{"compound": "CaPbGeO5", "space_group": "C2/c", "method": "r2SCAN", "m* of holes at 20° from the a-axis [m0]": 1.0, "hole effective mass at 20° from the c* axis [m0]": 2.7, "effective hole mass parallel to b [m0]": 19}